Relaxed structures from a DFT study of In on Si's site near the interface of amorphous SiO2 on amorphous InGaZnO4

They can include metastable forms and reference structures, such as a clean host or a free molecule. Learned potentials proposed many of the starting structures, and made any amorphous part.

A periodic cell (Ga20In21O150Si34Zn20, net moment 1 μB), relaxed in HSE06:
245
Lattice="11 0 0 0 11 0 0 0 26.3236" pbc="T T T"
Si 9.318 10.07 0.081
O 7.629 9.963 0.176
O 9.77 0.546 0.352
O 6.737 1.893 0.448
O 1.561 7.5 0.51
Zn 8.856 2.136 0.601
O 4.655 3.748 0.585
Zn 0.441 5.811 0.588
Ga 6.287 0.152 0.73
O 2.181 2.502 0.726
O 2.174 10.467 0.805
In 5.401 5.796 0.92
O 9.535 6.054 0.983
O 6.663 7.444 1.104
O 10.007 9.052 1.161
In 8.63 7.607 1.87
Ga 0.936 8.718 1.917
Zn 2.991 3.886 1.989
In 1.914 1.01 2.199
O 9.05 3.218 2.177
O 1.052 4.732 2.176
O 6.043 10.774 2.483
O 4.316 5.412 2.668
Zn 4.613 9.393 2.745
Ga 10.694 3.602 2.849
O 2.724 8.473 2.831
O 10.973 7.483 3.073
O 0.758 10.262 3.102
O 5.987 2.831 3.189
O 0.435 1.996 3.298
O 3.51 10.954 3.349
Zn 7.853 2.493 3.472
O 3.121 2.55 3.454
O 8.172 8.576 3.63
Zn 3.669 7 3.746
Ga 5.546 4.505 3.789
O 7.012 5.605 3.885
Zn 0.79 5.904 3.907
Zn 7.405 10.313 3.87
In 5.03 1.21 4.032
O 8.554 0.846 4.245
Ga 2.236 9.863 4.152
O 5.149 8.213 4.261
O 10.366 4.513 4.473
In 10.633 0.631 4.663
Zn 6.846 7.404 4.825
In 9.948 8.17 4.761
O 2.421 6.137 4.919
Ga 2.562 2.225 5.184
In 8.416 4.947 5.332
O 6.153 10.901 5.277
O 1.741 0.584 5.401
O 4.764 4.59 5.452
O 7.293 3.17 5.58
O 2.695 9.027 5.68
O 10.626 9.826 5.682
O 8.575 6.96 5.772
O 4.255 1.902 5.924
Zn 5.039 9.322 5.985
O 0.192 7 6.062
O 10.092 1.865 6.322
O 1.87 3.58 6.273
Zn 10.87 3.654 6.322
Ga 3.159 5.004 6.287
In 7.916 1.274 6.377
Ga 1.894 7.551 6.473
Ga 5.647 3.542 6.741
O 6.252 7.99 6.948
O 9.457 4.785 7.205
In 2.029 10.512 7.241
O 3.033 6.431 7.413
O 8.252 10.507 7.374
Ga 10.046 6.598 7.497
O 6.132 1.89 7.642
Zn 10.1 9.79 7.556
O 4.245 10.203 7.575
Ga 4.505 1.025 7.68
O 6.598 4.915 7.669
O 3.986 3.929 7.903
Ga 7.561 8.883 7.867
O 1.561 8.639 8.074
O 2.733 1.303 8.215
O 9.236 8.108 8.21
Zn 5.765 6.653 8.347
O 0.32 0.002 8.424
Zn 10.331 1.664 8.359
Ga 2.369 3.075 8.441
O 8.45 2.25 8.497
Ga 7.978 4.063 8.592
O 0.534 3.254 8.733
O 0.444 6.131 8.721
In 2.317 7.039 9.348
O 4.389 7.689 9.444
Ga 6.777 1.603 9.495
O 6.842 9.255 9.542
O 4.996 0.802 9.682
Ga 10.834 4.696 9.662
O 9.012 5.058 9.741
In 4.745 9.69 9.716
Zn 4.766 4.142 9.847
Zn 0.849 9.745 9.941
O 6.58 3.413 10.025
O 3.042 3.128 10.258
O 6.426 6.284 10.35
O 3.531 5.64 10.629
O 2.823 10.162 10.667
O 10.196 10.431 10.794
In 3.064 1.178 10.874
O 1.329 8.102 10.898
In 8.252 9.827 10.907
O 7.489 0.831 11.005
Ga 8.05 5.909 11.112
Ga 4.882 6.876 11.195
O 9.613 2.528 11.36
O 0.489 5.035 11.362
Zn 2.369 4.396 11.629
O 9.005 7.4 11.625
Ga 10.466 0.984 11.785
O 1.208 1.529 11.881
In 7.576 2.815 12.018
O 4.753 8.619 11.983
In 0.058 7.097 12.174
Zn 10.217 3.983 12.529
O 8.279 4.722 12.466
O 5.601 2.71 12.695
In 2.669 9.046 12.662
O 4.798 5.806 12.816
O 7.519 9.525 12.818
O 3.581 0.997 12.909
O 1.894 7.192 13.286
O 9.88 0.113 13.395
O 2.572 3.95 13.508
Zn 8.47 7.957 13.503
Ga 5.726 9.227 13.503
Si 4.976 1.492 13.606
O 5.903 0.166 13.717
Zn 7.869 0.258 13.726
O 10.337 8.475 13.674
O 1.327 10.274 13.739
In 1.812 1.836 13.899
O 10.624 5.589 13.854
O 10.817 2.762 14.038
O 8.198 2.123 14.067
Si 10.794 9.954 14.116
In 4.735 4.207 14.318
O 6.635 7.737 14.348
In 1.748 5.613 14.502
O 4.077 9.23 14.494
O 4.599 2.25 14.964
Si 9.491 2.554 14.951
O 6.34 5.148 15.106
Si 9.783 5.451 15.242
Si 6.925 6.561 15.444
O 8.615 6.561 15.366
O 9.173 4.024 15.588
O 3.418 5.515 15.691
O 10.375 10.055 15.694
O 1.904 1.87 15.912
Si 4.071 9.636 16.073
O 9.765 1.562 16.198
O 0.123 5.655 16.22
O 5.41 10.495 16.341
O 2.76 10.445 16.52
O 7.913 10.795 16.466
Si 9.518 0.032 16.642
O 6.55 7.074 16.934
O 4.227 8.346 17.027
Si 2.415 0.938 17.09
O 4.462 3.77 17.21
Si 3.558 5.086 17.247
Si 6.532 0.166 17.254
O 6.287 1.758 17.396
O 2.043 4.868 17.816
Si 0.543 5.462 17.789
Si 5.263 7.42 17.843
O 3.726 1.411 17.94
Si 4.944 2.452 17.988
O 1.276 0.853 18.24
O 4.367 6.119 18.182
O 9.918 10.744 18.173
O 0.507 6.969 18.356
O 10.495 4.514 18.544
O 6.526 10.567 18.756
Si 10.926 0.652 19.059
O 5.851 8.082 19.206
O 10.092 2.015 19.313
O 5.31 2.924 19.502
O 2.567 8.107 19.589
Si 10.301 3.517 19.811
Si 1.146 7.364 19.777
Si 5.915 9.575 19.862
O 4.373 9.899 20.265
O 3.111 3.939 20.492
O 0.271 10.976 20.476
O 1.379 5.995 20.58
O 0.169 8.354 20.58
O 0.63 3.512 20.711
Si 4.69 3.748 20.727
O 9.061 4.027 20.725
Si 3.351 8.796 20.833
O 5.28 5.253 20.883
Si 1.772 4.54 21.13
O 6.736 9.72 21.234
Si 0.638 9.698 21.37
O 4.08 7.602 21.664
O 2.222 9.563 21.703
Si 5.029 6.349 22.046
O 4.934 2.937 22.095
Si 8.797 3.917 22.317
O 6.492 6.906 22.389
O 7.516 2.993 22.592
O 1.904 4.705 22.719
O 8.916 7.998 22.823
O 10.87 9.784 22.765
Si 6.783 10.311 22.756
O 6.092 0.767 22.876
Si 6.098 2.36 23.045
O 10.145 3.388 23.023
O 8.538 5.378 23.013
O 8.366 10.563 23.046
Si 7.858 6.851 23.207
O 4.362 5.554 23.315
Si 9.449 9.429 23.401
O 6.144 9.297 23.81
Si 2.919 5.066 23.907
O 5.762 2.798 24.565
Si 10.572 3.448 24.591
O 2.373 6.365 24.716
O 0.749 2.373 24.832
O 2.977 3.714 24.806
O 7.58 6.898 24.809
O 9.664 9.367 24.987
O 2.997 0.938 25.095
O 2.847 9.097 25.067
O 10.893 4.945 25.163
O 9.145 3.186 25.349
Si 2.259 2.376 25.434
In 8.697 5.266 25.648
In 6.198 8.444 25.629
Si 2.762 7.592 25.706
Si 3.183 10.495 25.871
Si 5.952 3.193 26.119
O 4.312 7.282 26.183
O 6.865 4.546 26.292
O 4.792 10.321 26.301

A periodic cell (Ga20In21O150Si34Zn20, charge -1), relaxed in HSE06:
245
Lattice="11 0 0 0 11 0 0 0 26.3236" pbc="T T T"
O 6.876 4.555 0.026
Si 9.314 10.071 0.093
O 7.624 9.966 0.163
O 9.756 0.548 0.375
O 6.717 1.893 0.415
O 1.545 7.496 0.514
Zn 8.843 2.143 0.6
O 4.641 3.761 0.572
Zn 0.431 5.801 0.605
Ga 6.278 0.154 0.719
O 2.168 2.5 0.718
O 2.145 10.466 0.795
In 5.387 5.803 0.93
O 9.525 6.048 0.994
O 6.645 7.457 1.12
O 9.985 9.05 1.18
In 8.618 7.596 1.882
Ga 0.93 8.701 1.928
Zn 2.976 3.877 1.992
In 1.91 1.003 2.193
O 9.037 3.207 2.187
O 1.037 4.719 2.189
O 6.059 10.76 2.472
O 4.308 5.395 2.668
Zn 4.629 9.37 2.74
O 2.723 8.456 2.823
Ga 10.681 3.588 2.864
O 10.964 7.465 3.073
O 0.757 10.243 3.104
O 5.984 2.811 3.169
O 0.419 1.975 3.283
O 3.518 10.932 3.32
O 3.109 2.525 3.44
Zn 7.851 2.472 3.491
O 8.161 8.547 3.65
Zn 3.656 6.983 3.748
Ga 5.545 4.482 3.779
O 7.008 5.587 3.9
Zn 0.769 5.888 3.94
Zn 7.402 10.288 3.879
In 5.036 1.183 4.018
Ga 2.248 9.852 4.146
O 5.148 8.18 4.248
O 8.555 0.816 4.252
O 10.348 4.491 4.492
In 10.641 0.605 4.654
In 9.946 8.161 4.762
O 2.423 6.104 4.915
Zn 6.836 7.375 4.858
Ga 2.571 2.197 5.182
O 6.128 10.852 5.261
O 1.756 0.546 5.378
O 4.758 4.549 5.433
In 8.395 4.918 5.361
O 7.295 3.127 5.559
O 2.697 8.991 5.664
O 10.623 9.809 5.691
O 8.591 6.934 5.789
O 4.269 1.869 5.903
O 0.196 6.97 6.029
Zn 5.026 9.281 5.981
O 10.12 1.842 6.306
O 1.868 3.552 6.252
Ga 3.164 4.973 6.289
In 7.951 1.256 6.388
Zn 10.873 3.641 6.354
Ga 1.897 7.517 6.47
Ga 5.636 3.498 6.73
O 6.24 7.943 6.947
O 9.431 4.759 7.239
In 2.031 10.466 7.233
O 3.037 6.404 7.41
O 8.237 10.464 7.354
Ga 10.029 6.588 7.463
O 6.14 1.826 7.618
O 6.591 4.893 7.628
Zn 10.095 9.77 7.573
O 4.245 10.138 7.579
Ga 4.521 0.951 7.661
O 3.989 3.889 7.863
Ga 7.548 8.844 7.867
O 1.538 8.599 8.053
O 2.752 1.256 8.154
O 9.231 8.087 8.211
Zn 10.363 1.636 8.35
Ga 2.386 3.017 8.431
Zn 5.687 6.644 8.384
O 0.336 10.971 8.421
O 8.487 2.222 8.452
Ga 7.957 4.034 8.584
O 0.549 3.235 8.722
O 0.394 6.081 8.668
In 2.26 6.989 9.357
Ga 6.792 1.516 9.458
O 4.328 7.664 9.493
O 6.862 9.179 9.557
O 5.034 0.71 9.681
Ga 10.785 4.671 9.661
Zn 4.822 4.123 9.796
In 4.765 9.613 9.773
O 6.619 3.342 9.917
O 8.948 4.944 9.865
Zn 0.859 9.697 9.957
O 3.129 3.018 10.2
O 6.308 6.197 10.342
O 3.486 5.566 10.483
O 2.844 10.118 10.741
O 10.225 10.4 10.781
O 7.695 0.768 10.874
In 3.144 1.128 10.946
O 1.244 8.041 10.881
In 8.314 9.68 10.926
Ga 7.929 5.878 11.161
O 0.56 5.055 11.268
Ga 4.782 6.731 11.307
O 9.847 2.62 11.455
Zn 2.417 4.301 11.484
O 8.934 7.334 11.661
Ga 10.52 0.935 11.78
In 7.824 2.726 11.835
O 1.264 1.448 11.893
O 4.754 8.538 12.059
O 5.791 2.458 12.335
In 0.088 7 12.27
O 7.62 4.692 12.524
Zn 10.908 3.846 12.714
In 2.678 9.063 12.719
O 7.508 9.489 12.815
O 4.679 5.682 12.895
O 3.646 1.051 12.99
O 2.123 3.88 13.318
O 1.957 7.214 13.279
O 9.855 0.079 13.352
Si 5.113 1.554 13.523
Zn 8.489 7.933 13.563
Ga 5.73 9.194 13.577
Zn 7.863 0.246 13.69
O 10.345 5.533 13.663
O 10.36 8.48 13.658
O 5.913 0.149 13.766
In 5.952 4.264 13.796
O 1.323 10.305 13.794
In 1.855 1.789 13.945
O 8.19 2.138 14.018
In 2.926 5.637 14.064
Si 10.781 9.959 14.126
O 10.841 2.553 14.166
O 6.694 7.819 14.521
O 4.078 9.193 14.585
O 5.004 2.627 14.699
Si 9.449 2.546 14.977
Si 9.833 5.465 15.186
O 8.718 6.645 15.43
O 9.157 4.044 15.52
O 6.438 5.269 15.454
Si 7.059 6.692 15.652
O 10.313 10.092 15.687
O 2.159 1.84 15.917
O 3.509 5.939 15.905
O 0.118 5.646 16.159
Si 4.086 9.613 16.166
O 9.628 1.579 16.262
O 5.355 10.592 16.354
O 7.867 10.752 16.554
Si 9.463 0.033 16.68
O 2.756 10.38 16.653
O 6.723 7.229 17.139
Si 2.488 0.915 17.154
O 4.375 3.776 17.203
O 4.356 8.395 17.177
Si 6.487 0.203 17.296
Si 3.614 5.185 17.286
O 6.288 1.804 17.411
Si 0.578 5.499 17.689
O 2.088 4.95 17.855
O 3.781 1.39 18.028
Si 4.939 2.513 17.992
Si 5.362 7.432 17.988
O 1.276 0.93 18.228
O 9.94 10.758 18.192
O 4.517 6.095 18.302
O 0.496 6.995 18.32
O 10.55 4.539 18.502
O 6.445 10.6 18.799
Si 10.937 0.698 19.056
O 10.094 2.053 19.317
O 5.876 8.096 19.386
O 5.334 3.006 19.496
O 2.553 8.119 19.601
Si 1.113 7.39 19.74
Si 10.337 3.568 19.77
Si 5.891 9.621 19.941
O 4.347 9.915 20.354
O 0.302 0.026 20.473
O 3.137 4.048 20.498
O 0.135 8.404 20.528
O 1.323 6.055 20.612
O 0.656 3.54 20.692
Si 4.707 3.809 20.724
O 9.099 4.086 20.698
O 5.344 5.285 20.94
Si 3.319 8.79 20.863
Si 1.768 4.6 21.115
Si 0.614 9.721 21.349
O 6.737 9.823 21.292
O 4.033 7.594 21.706
O 2.181 9.546 21.731
O 4.926 2.958 22.08
Si 5.023 6.375 22.083
Si 8.803 3.958 22.277
O 7.518 3.031 22.541
O 6.462 6.977 22.454
O 1.896 4.73 22.714
O 10.831 9.824 22.737
O 8.897 8.037 22.842
Si 6.766 10.369 22.822
O 6.086 0.826 22.958
Si 6.101 2.423 23.036
O 10.135 3.42 23.014
O 8.524 5.411 22.991
O 8.345 10.602 23.142
Si 7.852 6.879 23.221
O 4.361 5.56 23.345
Si 9.441 9.461 23.423
Si 2.909 5.067 23.907
O 6.101 9.347 23.852
O 5.786 2.909 24.546
Si 10.556 3.454 24.581
O 2.36 6.356 24.733
O 0.728 2.374 24.826
O 2.959 3.706 24.795
O 7.591 6.908 24.829
O 9.702 9.376 25.004
O 2.978 0.934 25.09
O 2.834 9.092 25.071
O 10.879 4.944 25.173
O 9.128 3.185 25.339
Si 2.24 2.374 25.426
In 6.186 8.445 25.64
In 8.692 5.267 25.654
Si 2.748 7.589 25.712
Si 3.165 10.494 25.871
Si 5.95 3.218 26.119
O 4.299 7.286 26.192
O 4.768 10.326 26.319

A periodic cell (Ga20In21O150Si34Zn20, charge +1), relaxed in HSE06:
245
Lattice="11 0 0 0 11 0 0 0 26.3236" pbc="T T T"
Si 9.387 10.08 0.04
O 6.921 4.531 0.053
O 7.691 9.955 0.14
O 4.745 10.299 0.109
O 9.824 0.542 0.408
O 6.749 1.869 0.413
Zn 8.882 2.126 0.517
O 1.613 7.454 0.532
O 4.679 3.739 0.574
Zn 0.487 5.787 0.574
Ga 6.311 0.121 0.708
O 2.162 2.475 0.728
O 2.098 10.401 0.817
In 5.445 5.781 0.954
O 9.591 6.015 1.026
O 6.736 7.42 1.108
O 10.065 9.03 1.102
In 8.709 7.608 1.865
Ga 0.966 8.749 1.869
Zn 3.012 3.861 1.966
O 9.096 3.195 2.118
In 1.873 0.991 2.193
O 1.07 4.717 2.196
O 6.068 10.788 2.481
O 4.323 5.404 2.678
Zn 4.604 9.414 2.689
O 2.729 8.48 2.833
Ga 10.704 3.6 2.857
O 10.971 7.51 3.063
O 0.743 10.269 3.125
O 6.015 2.832 3.216
Zn 7.865 2.426 3.325
O 3.495 10.959 3.34
O 0.467 2.018 3.368
O 3.151 2.554 3.458
O 8.176 8.565 3.63
Zn 3.671 7.004 3.737
Ga 5.535 4.496 3.811
O 7 5.598 3.9
Zn 0.783 5.916 3.87
Zn 7.399 10.303 3.861
In 5.012 1.216 4.018
Ga 2.233 9.853 4.146
O 8.538 0.856 4.231
O 5.15 8.238 4.247
O 10.338 4.506 4.493
In 10.613 0.639 4.689
Zn 6.84 7.404 4.796
In 9.944 8.174 4.755
O 2.401 6.152 4.911
Ga 2.532 2.227 5.165
In 8.392 4.916 5.324
O 6.149 10.924 5.285
O 1.72 0.589 5.428
O 4.742 4.604 5.465
O 7.228 3.193 5.689
O 2.675 9.03 5.69
O 10.578 9.834 5.701
O 8.566 6.939 5.797
O 4.23 1.898 5.932
Zn 5.016 9.326 5.974
O 0.155 6.989 6.055
In 7.82 1.256 6.349
O 10.003 1.879 6.343
O 1.826 3.567 6.28
Ga 3.123 5.007 6.277
Zn 10.815 3.659 6.357
Ga 1.857 7.545 6.451
Ga 5.604 3.541 6.766
O 6.198 8 6.977
In 2.006 10.502 7.245
O 9.339 4.774 7.284
O 2.977 6.429 7.415
O 8.2 10.53 7.39
Ga 9.939 6.626 7.451
Zn 10.048 9.81 7.566
O 4.231 10.21 7.587
Ga 4.489 1.026 7.663
O 6.095 1.89 7.73
O 6.46 4.89 7.826
O 3.921 3.918 7.862
Ga 7.502 8.91 7.883
O 1.478 8.637 8.065
O 9.168 8.132 8.236
O 2.729 1.282 8.275
Zn 10.27 1.654 8.342
O 0.301 0.019 8.413
Ga 2.308 3.074 8.395
Zn 5.606 6.705 8.361
Ga 7.921 4.053 8.62
O 8.412 2.237 8.657
O 0.472 3.267 8.732
O 0.281 6.136 8.709
In 2.165 7.019 9.327
O 4.238 7.737 9.484
Ga 6.763 1.56 9.62
O 6.81 9.285 9.576
Zn 4.765 4.18 9.73
Ga 10.714 4.698 9.682
In 4.709 9.681 9.733
O 5.016 0.751 9.806
Zn 0.758 9.708 9.908
O 8.864 4.958 9.951
O 3.057 3.084 10.196
O 6.52 3.359 10.153
O 6.223 6.314 10.339
O 3.4 5.618 10.432
In 2.945 1.146 10.746
O 2.753 10.132 10.666
O 10.081 10.454 10.686
O 1.204 8.093 10.928
In 8.256 9.603 10.972
Ga 7.829 5.995 11.127
O 7.572 0.888 11.224
Ga 4.658 6.824 11.223
O 0.513 5.104 11.281
O 9.788 2.729 11.506
Zn 2.385 4.352 11.483
O 8.862 7.437 11.617
Ga 10.369 0.987 11.691
O 1.139 1.44 11.822
In 7.797 2.984 11.952
O 4.655 8.585 12.075
In 0.004 7.007 12.241
O 5.584 2.649 12.624
O 7.439 4.935 12.602
In 2.561 9.051 12.595
Zn 10.927 3.847 12.752
O 4.425 5.838 12.843
O 3.521 0.993 12.877
O 7.372 9.459 12.873
O 9.777 0.097 13.274
O 2.015 3.852 13.305
Zn 7.778 0.363 13.396
O 1.792 7.286 13.384
Si 4.924 1.362 13.473
Zn 8.451 7.944 13.575
O 10.28 8.515 13.597
Ga 5.667 9.074 13.619
O 10.271 5.545 13.656
O 1.259 10.335 13.723
O 5.836 0.158 13.868
In 1.69 1.656 13.888
O 8.137 2.215 13.998
In 5.858 5.083 14.008
O 5.178 2.901 14.083
In 2.648 5.65 14.102
Si 10.708 9.992 14.06
O 10.801 2.516 14.228
O 6.738 7.572 14.526
O 4.102 9.091 14.645
Si 9.382 2.548 15.008
Si 9.922 5.459 15.227
O 9.216 4.058 15.573
O 3.966 5.576 15.591
O 8.92 6.701 15.628
O 10.32 10.128 15.624
O 2.645 1.661 15.668
O 6.734 5.235 15.766
Si 7.288 6.719 15.86
O 0.327 5.549 16.05
Si 4.106 9.485 16.232
O 9.471 1.542 16.261
O 5.388 10.44 16.431
O 7.896 10.556 16.642
O 2.785 10.264 16.72
Si 9.453 10.984 16.674
Si 2.615 0.859 17.054
O 4.577 3.566 17.056
Si 3.895 5.016 17.101
O 6.853 7.416 17.233
O 4.338 8.218 17.193
Si 6.534 0.031 17.376
O 6.359 1.638 17.455
O 2.337 4.916 17.582
Si 0.799 5.415 17.6
O 1.256 1.079 17.898
Si 5.034 2.384 18.033
Si 5.432 7.377 18.033
O 3.824 1.313 18.055
O 4.764 5.915 18.139
O 10.042 10.722 18.143
O 0.7 6.904 18.224
O 10.816 4.434 18.434
Si 0.074 0.697 18.919
O 6.454 10.468 18.88
O 10.204 2.005 19.284
O 5.378 2.997 19.487
O 5.815 7.997 19.479
O 2.649 8.003 19.643
Si 10.479 3.516 19.735
Si 1.179 7.327 19.698
Si 5.882 9.528 20.044
O 0.63 10.983 20.247
O 3.205 4.109 20.444
O 0.173 8.389 20.385
O 4.349 9.851 20.452
O 9.216 4.059 20.613
O 1.281 5.992 20.591
O 0.767 3.458 20.7
Si 4.762 3.823 20.718
Si 3.338 8.697 20.94
O 5.424 5.285 20.955
Si 1.827 4.575 21.118
Si 0.658 9.702 21.221
O 6.747 9.74 21.372
O 4.051 7.522 21.8
O 2.156 9.412 21.774
O 4.952 2.966 22.069
Si 5.089 6.334 22.14
Si 8.865 3.96 22.194
O 7.558 3.051 22.462
O 6.501 6.993 22.51
O 10.744 9.948 22.505
O 1.988 4.715 22.707
O 8.941 8.071 22.823
O 6.094 0.842 22.922
O 8.599 5.433 22.853
Si 6.751 10.372 22.873
Si 6.153 2.439 23.006
O 10.179 3.421 22.967
Si 7.94 6.871 23.19
O 8.319 10.623 23.198
O 4.453 5.486 23.392
Si 9.47 9.517 23.36
Si 2.985 5.012 23.926
O 6.056 9.399 23.932
O 5.868 2.918 24.528
Si 10.581 3.446 24.537
O 0.74 2.356 24.813
O 2.997 3.641 24.799
O 2.434 6.295 24.762
O 7.709 6.877 24.808
O 9.831 9.463 24.928
O 2.971 0.88 25.133
O 2.872 9.048 25.096
O 10.905 4.926 25.158
O 9.139 3.178 25.274
Si 2.244 2.331 25.431
In 6.27 8.381 25.632
In 8.741 5.244 25.689
Si 2.813 7.54 25.727
Si 3.164 10.443 25.912
Si 5.989 3.203 26.111
O 4.369 7.258 26.208
